Calculated properties

According to HSE06 hybrid DFT, the (11-20) facet of MgSc2O [R3m, #160] (6.4 Å film) (remark: doubtful: it includes the strain energy of another functional's geometry) has a surface energy of 1.08 J/m2.

At the MACE-MPA-0 (machine-learned potential) level, In3Au2Sb2P3 [Cm, #8] (remark: doubtful: the cell and its end members may not have kept one structure) shows an energy of mixing from In3Au2Sb5 and In3Au2P5 in the C2/m structure of 7.774 meV/atom.

According to DFT (PBEsol), a (11-20) film of SrAgCu (about 11 Å thick) (remark: doubtful) has a density of states within about 0.2 eV of the Fermi level of 0.406 states/eV per atom.

According to PBEsol+DMFT, Ir2Co [C2/m, #12] has a largest lasting moment of a d shell in the paramagnet of 0.678 μB, a largest instantaneous moment of a d shell of 1.623 μB and a mass enhancement of the quasiparticles of 1.623.

At the r2SCAN meta-GGA level, the S_{F} defect in lutetium(III) fluoride [Pm-3m, #221] (1 in 24) shows a lattice constant a of 4.240 Å, a mean distance from the doped site to its 2 nearest neighbours of 2.673 Å and a change in volume per atom of -1.856 %.

According to HISS, L12 TiPt3 has a density of states within about 0.4 eV of the Fermi level of 0.320 states/eV per atom.

According to HSE06 hybrid DFT, the (11-20) facet of MgYPd4Sn2 [R-3m, #166] (4.6 Å film) (remark: doubtful) has a density of states within about 0.2 eV of the Fermi level of 0.463 states/eV per atom.

According to BEEF-vdW, the (10-10) facet of PdNiF6 [R-3, #148] (7.1 Å film) has a net magnetic moment of 0.17 μB/atom.

According to DFT (PBEsol), MgLaZnIn2 [I-4m2, #119] has a lowest optical phonon at the zone centre (negative if imaginary) of 51.07 cm⁻¹.

At the rev-vdW-DF2 level, YRuIrSi2 [I-4m2, #119] shows a density of states within about 0.4 eV of the Fermi level of 0.349 states/eV per atom.

According to r2SCAN meta-GGA, the Bi_{Ge} defect in hexagonal germanium(IV) oxide (1 in 9) has a net spin moment of the cell of 1 μB and a largest spin moment on one atom of 0.262 μB.

At the r2SCAN meta-GGA level, the (100) facet of Mg7InSn2 [I4/mmm, #139] (7.2 Å film) shows a work function of 3.95 eV.

At the mBEEF level, the (001) surface of Sr8N4O [F-43m] (5.4 Å film) (remark: doubtful) shows a work function of 2.61 eV.

At the HSE06 hybrid DFT level, a (001) film of Ir6NiGa5 (about 13 Å thick ({110} on the underlying cubic axes), with Cd for the outermost Ga) shows a density of states within about 0.2 eV of the Fermi level of 0.244 states/eV per atom, a spin polarisation near the Fermi level of -1.75 % and a largest spin moment on one atom of 1.370 μB.

At the r2SCAN meta-GGA level, Nb2Ru3Al [P4/mmm, #123] shows a density of states within about 0.2 eV of the Fermi level of 0.764 states/eV per atom.

According to rev-vdW-DF2, Se substituting for S (site 2 of 6) in Pb3Cd5S6Te2 [Cm] (1 in 12) (remark: doubtful: it includes the strain energy of another functional's geometry) has a substitution energy of 0.32 eV.

According to r2SCAN+SOC, the (001) facet of TaPt [Pmma, #51] (9.9 Å film) has a work function of 4.06 eV.

According to DFT (PBEsol), RbCaCO3F [P-6m2, #187] has a formation energy of -2.48 eV/atom.

According to DFT (PBEsol), AuAsTe [P-1, #2] has a formation energy of 0.01 eV/atom.

At the HSE06 hybrid DFT level, ScZr2NbC4 [Imma] shows a density of states within about 0.4 eV of the Fermi level of 0.130 states/eV per atom.

At the DFT (PBEsol) level, a neutral Co vacancy in CoSi4 [P3121] (30-atom cell) (remark: doubtful: the average over energy may be far from the value at the Fermi level itself, and can even change the other way) shows a density of states within about 0.4 eV of the Fermi level of 0.290 states/eV per atom.

According to TASK, Na3LiO4 [Cm, #8] (remark: doubtful) has a hole mass (harmonic mean over directions) of 5.802 m_e.

According to HSE06 hybrid DFT, Nb2V3Tl [Amm2] has a volume of 16.3 Å³/atom.

According to HSE06 hybrid DFT, disilver tungstate [Pnnm, #58] (remark: doubtful: it relaxed to a cell whose proportions differ from the given one's by over 8%) has a calculated widest gap near the Fermi level of 3.340 eV and a calculated gap between filled and empty levels of 3.340 eV. In the lab, Ag2WO4 (β) shows an optical gap of 2.93 eV (powder, UV-vis diffuse reflectance).

According to GAM, a (0001) film of Au2In3 (about 13 Å thick, with Cu for the outermost In) (remark: doubtful) has a work function of 4.68 eV.

At the HSE06 hybrid DFT level, Zr4Mo4Si3Ge [Pm, #6] (remark: doubtful: it includes the strain energy of another functional's geometry) shows an energy of mixing from ZrMoSi and ZrMoGe in the Pnma structure of -0.401 meV/atom.

According to r2SCAN meta-GGA, the V_{N}^0 defect (4-fold site) in Li4Ca3Si2N6 [C2/m, #12] (30-atom cell) has a net spin moment of the cell of 1 μB and a largest spin moment on one atom of 0.083 μB.

At the r2SCAN+rVV10 level, the Mo_{Ni}^0 defect (next to 2 Mo and 10 Ni) in MoNi8 [I4/mmm, #139] (27-atom cell) shows a density of states within about 0.4 eV of the Fermi level of 1.129 states/eV per atom.

At the HISS level, the (010) facet of Pb6S2SeTe3 [C2/m, #12] (13.2 Å film) shows a calculated band gap of 1.66 eV.

At the HSE06 hybrid DFT level, the (10-10) facet of Hf2Ni4ZnAl [P-3m1, #164] (7.0 Å film) shows a calculated band gap of 0.00 eV.

According to r2SCAN+rVV10, a neutral Mo-on-W antisite (site 1 of 2) in NbW2MoTe8 [P3m1] (36-atom cell) has a density of states within about 0.4 eV of the Fermi level of 0.302 states/eV per atom.

According to optPBE-vdW, the (001) facet of rocksalt cerium monoantimonide (9.4 Å film) (remark: doubtful: it includes the strain energy of another functional's geometry) has a surface energy of 0.66 J/m2.